amorphous HfO2 with 6.7 OH/nm², reaction HfCl4 → HfCl3* + Cl* at a full inhibitor layer of 1,2-ethanedithiol (bound by ethanedithiol + OH* → C2H5S2* + H2O; 3.3 per nm²), less one molecule per cell,, supercell area 1.19 nm², p_gas = 10 Pa; transition-state theory on ωB97M-V//r2SCAN+rVV10 (remark: not checked against measurements; from a constrained structure, not a true saddle; one patch of a glass that a learned potential made; the inhibitors move aside, over an unknown barrier; the top may be a constrained point on the way into the layer; with estimated vibrations); log10 of the rate constant from the adsorbed state in s⁻¹ at 250 °C 7.1
(2×1)-reconstructed Si(100) with each dimer capped by one OH and one H (OH groups all on the same side of the row), reaction Ru(dmbd)(CO)3 → Ru(dmbd)(CO)2* + CO (Ru(dmbd)(CO)3 = tricarbonyl(2,3-dimethylbutadiene)ruthenium), supercell area 1.18 nm², p_gas = 10 Pa; transition-state theory on optB88-vdW//r2SCAN+rVV10 (remark: r2SCAN+rVV10 missed its lab check on sticking probabilities; with estimated vibrations); log10(r_net / s⁻¹) per site at 150 °C, competing reactions neglected -11.6; log10(r_net / s⁻¹) per site at 250 °C, competing reactions neglected -9.6; log10(r_net / s⁻¹) per site at 350 °C, competing reactions neglected -8.2; log10(r_net / s⁻¹) per site at 450 °C, competing reactions neglected -7.2
Cu(100) with 0.5 ML Cl in fourfold hollows, c(2×2), reaction MoO2Cl2 → MoO2Cl2 (which only trades Cl with the surface, and is left with no bond to it), in-plane cell area 1.01 nm²; r2SCAN+rVV10 (remark: this method missed its lab check on barriers; a higher saddle may lie on the way; the saddle may be that of another motion); transition-state energy relative to the adsorbed state 0.62 eV; TS energy relative to separated reactants 0.19 eV
amorphous MoO3 with an OH density of 4.1 nm⁻², as a model of native Mo oxide, reaction [C5H4N]H* + MoO2Cl2 → [C5H4N]MoO2Cl* + HCl at a full inhibitor layer of pyridine (bound by pyridine → C5H4N* + H*; 2.0 per nm²), in-plane cell area 1.46 nm²; r2SCAN+rVV10 (remark: not checked against measurements; from a constrained structure, not a true saddle; one patch of a glass that a learned potential made); TS energy relative to separated reactants -0.36 eV
bare Ru(0001), HfCl4 adsorbed on a full inhibitor layer of octylphosphonic acid (bound by OctPO3H2 → PC8H18O3* + ½ H2; 5.7 per nm²), less one molecule per cell,, 1.57 nm² cell; r2SCAN+rVV10 (remark: not checked against measurements; the adsorbed precursor has a lower state, perhaps behind a barrier; the reference layer relaxed to a lower form); E_ads of the molecule (negative = bound) -0.52 eV
methylated amorphous SiO2 (a model of SiOCH), with 2.8 Si-CH3 and 1.4 OH per nm², carrying the product of O-H* + Ru(dmpd)2 → O-Ru(dmpd)* + Hdmpd, reaction Ru(dmpd)* + H2 → RuH* + Hdmpd, in-plane cell area 1.45 nm²; optB88-vdW//r2SCAN+rVV10 (remark: not checked against measurements; a spin crossing wasn't calculated; one patch of a glass that a learned potential made; the precursor's own reaction is doubtful; the slab may have a lower form); transition-state energy relative to the adsorbed state 0.32 eV; TS energy relative to separated reactants -0.18 eV
TiN(111) with θ(O) = 1 at the next N sites and θ(H) = 1/3 on top of the O, tetrakis(tert-butoxo)hafnium adsorbed, in-plane cell area 1.62 nm²; r2SCAN+rVV10 (remark: not checked against measurements; a lower, reacted state exists); E_ads of the molecule (negative = bound) -1.73 eV
bare C54-phase TiSi2(001), reaction C2H5O* + H2 → EtOH + H* at a full inhibitor layer of ethanol (bound by EtOH → C2H5O* + H*; 5.1 per nm²), in-plane cell area 1.57 nm²; rev-vdW-DF2//r2SCAN+rVV10 (remark: r2SCAN+rVV10 missed its lab check on layers' densities and losses; the reference surface relaxed to a lower form; the slab has a lower form; the surface rearranged as it relaxed); transition-state energy relative to the adsorbed state 0.85 eV; TS energy relative to separated reactants 0.81 eV
clean W(110) surface, reaction [C5H7O2]* + Ru(tmm)(CO)3 → [C5H7O2]Ru(tmm)(CO)2* + CO (Ru(tmm)(CO)3 = tricarbonyl(trimethylenemethane)ruthenium) at a full inhibitor layer of acetylacetone (enol) (bound by Hacac → C5H7O2* + ½ H2; 2.7 per nm²), supercell area 1.48 nm², p_gas = 10 Pa; transition-state theory on r2SCAN+rVV10 (remark: not checked against measurements; a higher saddle may lie on the way; from a constrained structure, not a true saddle; the top may be a constrained point on the way into the layer; with estimated vibrations); log10 A (s⁻¹), reaction from the adsorbed state, 250 °C 10.3; log10 of the rate constant from the adsorbed state in s⁻¹ at 250 °C -12.4
clean Ir(111) surface, reaction MoCl5 → MoCl4* + Cl* at a full inhibitor layer of (dimethylamino)trimethylsilane (bound by SiMe3(NMe2) → SiC5H14N* + ½ H2; 1.9 per nm²), less one molecule per cell,, in-plane cell area 1.59 nm²; r2SCAN+rVV10 (remark: not checked against measurements); TS energy relative to separated reactants -4.14 eV; transition-state energy relative to the adsorbed state 0.22 eV; ΔE_TS = E_TS(with inhibitor) − E_TS(without inhibitor), best site on each surface -0.13 eV; energy change of reaction from isolated reactants to adsorbed products -4.53 eV
amorphous Al2O3 with 7.2 OH/nm², reaction O-[C10H23Si]* + MoO2Cl2 → O-MoOCl2(O[C10H23Si])* at a full inhibitor layer of (dimethylamino)dimethyl(octyl)silane (bound by SiMe2(nOct)(NMe2) + H* → SiC10H23* + C2H7N; 2.7 per nm²), in-plane cell area 1.11 nm²; rev-vdW-DF2//r2SCAN+rVV10 (remark: not checked against measurements; an unconfirmed saddle; one patch of a glass that a learned potential made; the slab has a lower form); TS energy relative to separated reactants 0.85 eV; transition-state energy relative to the adsorbed state 1.43 eV
distorted bare cubic TaN(100) surface, reaction HfCp2Cl2 → Hf(C5H5)2Cl* + Cl* (HfCp2Cl2 = dichlorobis(cyclopentadienyl)hafnium), in-plane cell area 1.54 nm²; RPBE//r2SCAN+rVV10 (remark: r2SCAN+rVV10 missed its lab check on barriers; a structure isn't fully relaxed; its electronic state is in doubt; the ideal slab's distortion is peculiar to this cell); transition-state energy relative to the adsorbed state 0.37 eV; TS energy relative to separated reactants 0.30 eV